PBEsol on HSE06 geometries run on 3C-SiC (F-43m), Mn on Si's site, 3C polytype, charge -1, spin 2, about Cs symmetry, nucleus: Mn with 4 C at 2.01 to 2.02 Å, part of the defect and with the most spin (remark: not checked against measurements) finished: ⁵⁵Mn NQCC (eQV_zz/h) = 25.7 MHz
rev-vdW-DF2 run on Sc_Ta defect 3.3 Å beneath the Si-terminated (101̄2) surface of TaSi₂ finished: vertical offset of Sc above the highest atoms of the clean substrate = -3.13 Å, Sc displacement from the ideal lattice site = 0.18 Å, r(Sc–nearest Si) = 2.64 Å, r(Sc–nearest Ta) = 3.16 Å, AIM atomic charge q_Sc = 1.29 e, largest shift in a host atom's position = 0.66 Å
r2SCAN on HSE06 geometries run on HfO₂ (Pca2₁, no. 29), Ti_Hf-Zr_Hf associate, charge -1, spin 1/2, about C1 symmetry, nucleus: O with 1 Ti at 2.03 Å, 1 Hf at 2.11 Å and 1 Zr at 2.11 Å, 2.03 Å from the atom with the most spin (remark: the electron may be partly the host's own; in a test radical the isotropic part was over 25% off the all-electron value) finished: ¹⁷O isotropic hyperfine coupling constant = 3.36 MHz, ¹⁷O dipolar hyperfine coupling T (A∥ = a_iso + 2T) = -1.34 MHz
r2SCAN+rVV10 run on initially clean Ge(100)-p(2×2) with buckled dimers after adsorption of 12.5 S atoms per nm², removal of one surface atom as GeS(g), surface unit cell of 1.28 nm² (remark: not checked against measurements; a rebuilt layer, which a real surface needn't reach; an upper bound) finished: E_rem, lowest value among the sites found, any ligands sourced from the surface = 2.67 eV